compound & space group & functional & remark & formation energy [eV/atom] & experiment \\
\hline
monoclinic K$_{2}$RbCsO$_{4}$ & C2, No. 5 & DFT (LDA) & doubtful: it includes the strain energy of another functional's geometry & -1.3 & - \\
orthorhombic SbPO$_{4}$ & Cmcm, No. 63 & r2SCAN+D3(BJ) & - & -2.0 & - \\
cubic NbHfF$_{6}$ & Fm$\bar{3}$m, No. 225 & RPA@r2SCAN & doubtful: a missing or small moment may come from starting with too little spin, or none & -3.1 & - \\
cubic PdV$_{2}$ & Fd$\bar{3}$m, No. 227 & PET-OMat-S (machine-learned potential) & - & -0.1 & - \\
Zr2TiS3Se3 & P3m1 & r2SCAN+rVV10 & - & -1.6 & - \\
tetragonal AuK$_{2}$H$_{5}$ & I4mm, No. 107 & PET-OMAD-S (machine-learned potential) & - & -0.2 & - \\
cubic GaBeB & F$\bar{4}$3m, No. 216 & AM05 & - & 0.1 & - \\
monoclinic TlKRb$_{2}$I$_{4}$ & P2/m, No. 10 & MACE-MPA-0 (machine-learned potential) & - & -1.4 & - \\
GeSi5C2 & P3m1 & DFT-r2SCAN & - & 0.4 & - \\
trigonal TiAs$_{2}$O$_{6}$F$_{2}$ & P$\bar{3}$m1, No. 164 & DFT (LDA) & doubtful: it relaxed to a cell whose proportions differ from the given one's by over 8% & -2.0 & - \\
orthorhombic Hg$_{2}$Ca & Imma, No. 74 & DFT-HSE06 & doubtful & -0.5 & Hg2Ca (phase not stated): formation enthalpy -0.584 eV/atom (298 K, Knudsen effusion mass spectrometry) \\
trigonal PtWTa$_{2}$Se$_{8}$ & P3m1, No. 156 & DFT-HSE06 & doubtful: it includes the strain energy of another functional's geometry & -0.6 & - \\
orthorhombic AgGe$_{2}$SiP$_{4}$ & Fmm2, No. 42 & DFT-HSE06 & doubtful: it includes the strain energy of another functional's geometry & 0.0 & - \\
monoclinic Bi$_{4}$Te$_{4}$SeS & P2/m, No. 10 & optB86b-vdW & - & -0.3 & - \\
orthorhombic Sn$_{2}$Cu$_{2}$NiAg$_{3}$ & Amm2, No. 38 & DFT (LDA) & - & 0.1 & - \\
cubic CdCa$_{3}$O$_{4}$ & Pm$\bar{3}$m, No. 221 & DFT-HSE06 & doubtful: it includes the strain energy of another functional's geometry & -2.5 & - \\
monoclinic LaSe$_{2}$Cl$_{2}$ & C2/m, No. 12 & optPBE-vdW & - & -1.7 & - \\
monoclinic LiLaCaS$_{3}$ & C2/m, No. 12 & WC & doubtful: it includes the strain energy of another functional's geometry & -2.0 & - \\
trigonal VBaAsO$_{6}$ & P312, No. 149 & DFT-r2SCAN & - & -2.3 & - \\
tetragonal AuNbTiTa & P4mm, No. 99 & DFT-PBEsol & - & -0.2 & - \\
MgZrRhAl & F-43m & DFT-PBEsol & - & -0.6 & - \\
orthorhombic Cd$_{3}$MgBa$_{2}$Ge$_{4}$ & C222, No. 21 & PET-MAD-S 1.6 (machine-learned potential) & - & -0.5 & - \\
TaNi6Al & P4/mmm & DFT-PBEsol & - & -0.5 & - \\
orthorhombic Ag$_{2}$CaSr & Amm2, No. 38 & SCAN & doubtful: it includes the strain energy of another functional's geometry & -0.3 & - \\